{"compound": "gaseous TaCl3(OEt)", "system": "name: trichloro(ethoxo)tantalum", "method": "CCSD(T)//ωB97X-D3(BJ)", "remark": "not checked against measurements", "vertical ionization energy [eV]": 7.06, "adiabatic ionization energy [eV]": 6.29, "vertical electron affinity [eV]": 0.73, "adiabatic electron affinity [eV]": 1.69, "anion vertical detachment energy [eV]": 2.42}
{"compound": "gaseous Cr(C2Me2)(CO)4", "system": "name: (2-butyne)tetracarbonylchromium", "method": "PBE0-D3(BJ)//ωB97X-D3(BJ)", "remark": "not checked against measurements", "vertical ionization energy [eV]": 7.62, "adiabatic ionization energy [eV]": 7.38, "vertical electron affinity [eV]": 0.69, "adiabatic electron affinity [eV]": 1.13, "anion vertical detachment energy [eV]": 1.64}
{"compound": "gaseous Nb(iPr)Cl4", "system": "name: tetrachloro(isopropyl)niobium", "method": "r²SCAN-D4//ωB97X-D3(BJ)", "remark": "not checked against measurements", "vertical ionization energy [eV]": 9.38, "adiabatic ionization energy [eV]": 8.13, "vertical electron affinity [eV]": 2.10, "adiabatic electron affinity [eV]": 2.50, "anion vertical detachment energy [eV]": 2.66}
{"compound": "gaseous CuCl(OH)", "system": "name: chloro(hydroxo)copper", "method": "CCSD(T)//ωB97X-D3(BJ)", "remark": "not checked against measurements; this method's vertical and adiabatic electronic energies are in an impossible order, so at least one is poor", "vertical ionization energy [eV]": 10.81}
{"compound": "gaseous Y(NMe2)3", "system": "name: tris(dimethylamido)yttrium", "method": "B2GP-PLYP-D3(BJ)//ωB97X-D3(BJ)", "remark": "not checked against measurements", "vertical ionization energy [eV]": 7.41, "adiabatic ionization energy [eV]": 6.83, "vertical electron affinity [eV]": 0.14, "adiabatic electron affinity [eV]": 0.45, "anion vertical detachment energy [eV]": 0.63}
{"compound": "gaseous BH2(NiPr2)", "system": "name: (diisopropylamino)borane", "method": "PBE0-D3(BJ)//ωB97X-D3(BJ)", "vertical ionization energy [eV]": 8.94}
{"compound": "gaseous V(NtBu)Br3", "system": "name: tribromo(tert-butylimido)vanadium", "method": "ωB97M-V//ωB97X-D3(BJ)", "remark": "not checked against measurements; the double hybrid and the other functionals disagree", "vertical ionization energy [eV]": 9.81, "vertical electron affinity [eV]": 2.67, "adiabatic electron affinity [eV]": 3.23}
{"compound": "gaseous Pt(MeCp)", "system": "name: (methylcyclopentadienyl)platinum", "method": "CCSD(T)//ωB97X-D3(BJ)", "remark": "not checked against measurements", "vertical ionization energy [eV]": 7.10, "vertical electron affinity [eV]": 1.36, "adiabatic electron affinity (the anion is rearranged) [eV]": 1.65}
{"compound": "gaseous NiMe2(tmeda)", "system": "name: dimethyl(tetramethylethylenediamine)nickel", "method": "B2GP-PLYP-D3(BJ)//ωB97X-D3(BJ)", "remark": "not checked against measurements; spin-contaminated", "vertical ionization energy [eV]": 6.30, "adiabatic ionization energy [eV]": 6.30}
{"compound": "gaseous Cu(nacnac)(SMe2)", "system": "name: (dimethyl sulfide)(N,N'-dimethyl-2,4-pentanediiminato)copper", "method": "PBE0-D3(BJ)//ωB97X-D3(BJ)", "remark": "not checked against measurements", "vertical ionization energy [eV]": 6.12, "adiabatic ionization energy [eV]": 6.00}
{"compound": "gaseous PMe2(NEtMe)", "system": "name: (ethylmethylamino)dimethylphosphine", "method": "CCSD(T)//ωB97X-D3(BJ)", "remark": "not checked against measurements", "vertical ionization energy [eV]": 8.21, "adiabatic ionization energy [eV]": 7.16}
{"compound": "gaseous Cu(nacnac)(OH2)", "system": "name: aqua(N,N'-dimethyl-2,4-pentanediiminato)copper", "method": "ωB97M-V//ωB97X-D3(BJ)", "remark": "not checked against measurements", "vertical ionization energy [eV]": 6.27}
{"compound": "gaseous In(OH)(Me-amd)2", "system": "name: bis(N,N'-dimethylacetamidinato)(hydroxo)indium", "method": "B2GP-PLYP-D3(BJ)//ωB97X-D3(BJ)", "remark": "not checked against measurements", "vertical ionization energy [eV]": 7.55, "adiabatic ionization energy [eV]": 7.09, "adiabatic electron affinity (the anion is rearranged) [eV]": 0.05, "anion vertical detachment energy (the anion is rearranged) [eV]": 2.37}
{"compound": "gaseous AsH2(NiPr2)", "system": "name: (diisopropylamino)arsine", "method": "CCSD(T)//ωB97X-D3(BJ)", "remark": "not checked against measurements", "vertical ionization energy [eV]": 7.95}
{"compound": "gaseous Y(NEtMe)2(OH)", "system": "name: bis(ethylmethylamido)(hydroxo)yttrium", "method": "ωB97M-V//ωB97X-D3(BJ)", "remark": "not checked against measurements", "vertical ionization energy [eV]": 7.37, "adiabatic ionization energy (the cation is rearranged) [eV]": 6.68, "vertical electron affinity [eV]": 0.01, "adiabatic electron affinity [eV]": 0.26, "anion vertical detachment energy [eV]": 0.56}
{"compound": "gaseous Ti(OMe)4(AsH3)", "system": "name: (arsine)tetramethoxotitanium", "method": "ωB97M-V//ωB97X-D3(BJ)", "remark": "not checked against measurements", "vertical ionization energy [eV]": 9.64, "adiabatic ionization energy (the cation is in loosely held pieces) [eV]": 7.17, "adiabatic electron affinity (the anion is in loosely held pieces) [eV]": 0.64, "anion vertical detachment energy (the anion is in loosely held pieces) [eV]": 1.52}